DFT results

1. wurtzite Al₀.₇₅Sc₀.₂₅N containing 8.33 at.% gallium relative to total cations, film orientation (0001), biaxial strain +1%, one Al₃₂Sc₁₂Ga₄N₄₈ SQS, switching path: uniform, via layered hexagonal: r²SCAN ½ΔP on switching, c-axis component 112.5 μC/cm2
2. wurtzite GaN containing 16.7 at.% yttrium relative to total cations, stress-free, single Ga₄₀Y₈N₄₈ special quasirandom structure, collective polarization reversal through the hexagonal-BN-like intermediate: r2SCAN+rVV10 ½ΔP on switching, c-axis component 120.6 μC/cm2, mean anion–cation relative displacement 1.234 angstrom, effective charge per anion over the polarization reversal path -2.99 e
3. wurtzite GaN containing 25 at.% scandium relative to total cations, film orientation (0001), biaxial strain +1%, one Ga₃₆Sc₁₂N₄₈ SQS, switching path: uniform, via layered hexagonal: PBEsol ½ΔP on switching, c-axis component 116.6 μC/cm2
4. wurtzite ZnO containing 50 at.% magnesium relative to total cations, film orientation (0001), biaxial strain -3%, one Zn₂₄Mg₂₄O₄₈ SQS, switching path: uniform, via layered hexagonal: r²SCAN ½ΔP on switching, c-axis component 93.7 μC/cm2
5. wurtzite Al0.67Sc0.33N with Ga on 16.7% of the cation sites, (0001) film at +3% biaxial strain, one quasi-random Al24Sc16Ga8N48 cell, uniform polarization reversal through the layered hexagonal structure: PBEsol ½ΔP on switching, c-axis component 87.7 μC/cm2
6. wurtzite GaN containing 8.33 at.% yttrium relative to total cations, film orientation (0001), biaxial strain -1%, one Ga₄₄Y₄N₄₈ SQS, switching path: uniform, via layered hexagonal: r²SCAN ½ΔP on switching, c-axis component 130.9 μC/cm2
7. wurtzite ZnO containing 16.7 at.% magnesium relative to total cations, film orientation (0001), biaxial strain -1%, one Zn₄₀Mg₈O₄₈ SQS, switching path: uniform, via layered hexagonal: PBEsol ½ΔP on switching, c-axis component 88.5 μC/cm2
8. wurtzite AlN containing 33.3 at.% gadolinium relative to total cations, film orientation (0001), biaxial strain -3%, one Al₃₂Gd₁₆N₄₈ SQS, switching path: uniform, via layered hexagonal: r2SCAN+rVV10 ½ΔP on switching, c-axis component 124.4 μC/cm2, mean anion–cation relative displacement 1.327 angstrom, effective charge per anion over the polarization reversal path -2.88 e
9. wz-GaN:Sc (16.7 at.% of cations) with Sc in unbroken [0001] columns, σ = 0, Ga₄₀Sc₈N₄₈ cell, uniform +P → layered hexagonal → −P switching: r²SCAN ½ΔP on switching, c-axis component 125.0 μC/cm2
10. wurtzite GaN alloyed with Sc at 41.7% of cation sites, with Sc filling contiguous (0001) planes in turn, σ = 0, Ga₂₈Sc₂₀N₄₈ cell, uniform +P → layered hexagonal → −P switching: r2SCAN+rVV10 ½ΔP on switching, c-axis component 117.7 μC/cm2, mean anion–cation relative displacement 1.246 angstrom, effective charge per anion over the polarization reversal path -2.96 e
11. wurtzite GaN with substitutional Mg on 12.5% of cations, charge-compensated by N vacancies on 4.17% of the N sublattice, stress-free, single Ga₄₂Mg₆N₄₆ special quasirandom structure, collective polarization reversal through the hexagonal-BN-like intermediate: r2SCAN+rVV10 ½ΔP on switching, c-axis component 122.9 μC/cm2, mean anion–cation relative displacement 1.253 angstrom, effective charge per anion over the polarization reversal path -2.97 e